First-principles data

GeSeS in #14, Sb-on-Ge substitution
functional: the study of a defect in HSE06 (with r2SCAN+rVV10's lattice and size correction)
defect acceptor charge transition level (CTL) relative to E$_V$ from the HSE06 hybrid functional: 1.85 eV
distance of the deepest charge transition level from the closer band edge, calculated with HSE06: 1.36 eV
dopant donor level below the CBM (HSE06): 1.36 eV

Cd$_2$SnSiP$_4$ in #82, Ti-on-Sn substitution
functional: the study of a defect in HSE06 (with r2SCAN's lattice and size correction)
defect acceptor charge transition level (CTL) relative to E$_V$ from the HSE06 hybrid functional: 1.16 eV
distance of the deepest charge transition level from the closer band edge, calculated with HSE06: 0.81 eV

Ge$_3$F$_8$ in #14, As-on-Ge substitution
functional: the study of a defect in HSE06 (with r2SCAN+rVV10's lattice and size correction)
defect acceptor charge transition level (CTL) relative to E$_V$ from the HSE06 hybrid functional: 2.62 eV
distance of the deepest charge transition level from the closer band edge, calculated with HSE06: 2.62 eV
dopant donor level below the CBM (HSE06): 3.32 eV

Ge$_4$SeS$_3$ in #2, Co-on-Ge substitution
functional: the study of a defect in HSE06 (with r2SCAN+rVV10's lattice and size correction)
defect acceptor charge transition level (CTL) relative to E$_V$ from the HSE06 hybrid functional: 0.95 eV
distance of the deepest charge transition level from the closer band edge, calculated with HSE06: 0.69 eV

MgZn$_2$Te$_3$ in #9, Fe-on-Zn substitution
functional: the study of a defect in HSE06 (with r2SCAN+rVV10's lattice and size correction)
defect acceptor charge transition level (CTL) relative to E$_V$ from the HSE06 hybrid functional: 2.14 eV
distance of the deepest charge transition level from the closer band edge, calculated with HSE06: 0.45 eV

Be2Sn2As3P in C2, W on Sn's site
functional: the study of a defect in HSE06 (with r2SCAN's lattice and size correction)
defect acceptor charge transition level (CTL) relative to E$_V$ from the HSE06 hybrid functional: 1.13 eV
distance of the deepest charge transition level from the closer band edge, calculated with HSE06: 0.25 eV

PdGe64 in R-3m, interstitial F
functional: a hydrogen-like model (on r2SCAN's band mass)
remark: a hydrogen-like estimate
defect acceptor charge transition level (CTL) relative to E$_V$ from the HSE06 hybrid functional: 0.02 eV
distance of the deepest charge transition level from the closer band edge, calculated with HSE06: 0.02 eV

Cu$_2$MoO$_4$ in #70, Ti-on-Mo substitution
functional: the study of a defect in HSE06 (with r2SCAN's lattice and size correction)
defect acceptor charge transition level (CTL) relative to E$_V$ from the HSE06 hybrid functional: 0.85 eV
distance of the deepest charge transition level from the closer band edge, calculated with HSE06: 1.22 eV